DFT results

According to r2SCAN meta-GGA, CsSn2I4Cl [I4/mcm] has a magnetic moment of 0.0 μB/atom.

At the r2SCAN meta-GGA level, Sr₂PbO₃ [C2] shows a magnetic moment of 0.0 μB/atom.